Calculated properties

Within DFT (LDA), a neutral Si self-interstitial in MnP-type PtSi (Pt-rich environment, 32 atoms per supercell) (remark: doubtful: it includes the strain energy of another functional's geometry) is found to have a defect formation enthalpy ΔH_f of 5.31 eV.
A neutral Mo-site vacancy (site 2 of 2) in TiMo2TaS8 (Pmm2) (24-atom supercell, referenced to the pure elements) was studied in r2SCAN+D3(BJ), where its defect formation enthalpy ΔH_f equals 5.70 eV.
A neutral H interstitial defect in W2SSeTe2 (P3m1) (24-atom supercell, referenced to the pure elements) was studied in r2SCAN+rVV10, where its defect formation enthalpy ΔH_f equals 0.95 eV.
Within DFT-PBE, a neutral Se-site vacancy in spinel Sc2MnSe4 (28-atom supercell, referenced to the pure elements) (remark: doubtful: a reported test of magnetic order or of stability may not show what is said of it) is found to have a defect formation enthalpy ΔH_f of 3.43 eV.
A neutral O vacancy (site 4 of 8) in Ba4FeNiO8 (Pc) (28-atom cell, from the pure elements) was studied in DFT-PBEsol (remark: doubtful: it includes the strain energy of another functional's geometry), where its defect formation enthalpy ΔH_f equals 1.77 eV.
Within AM05, a neutral O self-interstitial in TiVO3 (R3c) (40-atom supercell, referenced to the pure elements) (remark: not the ground state; doubtful: it includes the strain energy of another functional's geometry) is found to have a defect formation enthalpy ΔH_f of -1.65 eV.
Within DFT-PBEsol, a neutral Mo-on-Ta antisite defect in NbTaMo2 (I4/mmm) (-3% biaxial (001) strain, 32-atom supercell, elemental reference states) is found to have a defect formation enthalpy ΔH_f of 0.11 eV.
Within DFT-PBEsol, a neutral Sb-site vacancy in K2AgBiSb2 (P-4m2) (24-atom supercell, referenced to the pure elements) is found to have a defect formation enthalpy ΔH_f of 0.54 eV.
Within PBE+D3(BJ), a neutral Se self-interstitial in 2H-WSe2 (W-rich environment, 24 atoms per supercell) is found to have a defect formation enthalpy ΔH_f of 4.73 eV.
A neutral C-site vacancy (site 1 of 4) in NbSi3C4 (P3m1) (32-atom supercell, referenced to the pure elements) was studied in PET-OMat-S (machine-learned potential), where its defect formation enthalpy ΔH_f equals 2.76 eV.
A neutral H interstitial in Pt3NiGeSi3 (Pm) (32-atom cell, from the pure elements) was studied in DFT-PBE, where its defect formation enthalpy ΔH_f equals 1.13 eV.
Within PBE+D3(BJ), a neutral O-site vacancy in rutile GeO2 (P42/mnm) (Ge-rich environment, 48 atoms per supercell) (remark: doubtful: it includes the strain energy of another functional's geometry) is found to have a defect formation enthalpy ΔH_f of 1.95 eV.